First-principles data

Sc4Ta2C5 in C2/m by r2SCAN (remark: the magnetic order is undecided) => largest atomic moment 0.04 μB, magnetisation 0.05 T, size of the spin polarisation at Fermi level 6 %
La4RuGaTe2 (01-18) surface in R-3m, rhombohedral by r2SCAN => surface energy 0.5 J/m²
La3Sb2Se3 in P4/nmm, tetragonal, NSP calculation by r2SCAN => formation energy -1.9 eV per atom
Ca4MgTe2Se3 in Imm2, orthorhombic by r2SCAN => magnetic moment 0.0 μB per atom
K3IrSn12 in Fm-3, cubic by r²SCAN+rVV10 => bulk modulus 12 GPa
(N2O)(PF5)7 in P3m1, trigonal by DD-r²SCANH => excess of the least direct gap over the band gap by DD-r2SCANH 0.00 eV
Mn5Fe in Cmmm by r2SCAN => magnetic moment 0.0 μB per atom
SrCd2As2 in P-3m1, trigonal by r²SCAN+rVV10 => density 6.03 g/cm³, energy above competing phases -92 meV/atom, cohesive energy 2.93 eV/atom
Hf6Zr3N in Cmc21, orthorhombic by r2SCAN => elongation of the equilibrium shape 1.1, flatness of the equilibrium shape 1, mean surface energy of the equilibrium shape 1.99 J/m², formation energy of a 5 nm particle -0.095 eV per atom, sphericity of the equilibrium shape 0.96
SrMgBiI in P-3m1, neutral I vacancy by r²SCAN+rVV10 => change of the net moment by a vacancy 1 μB
silicon(II) chloride in Pnma, orthorhombic by DD-r²SCANH => excess of the least direct gap over the band gap by DD-r2SCANH 0.09 eV
CsZr4Si4Te4 in Cmmm, orthorhombic by r²SCAN+rVV10 => calculated band gap 0.0 eV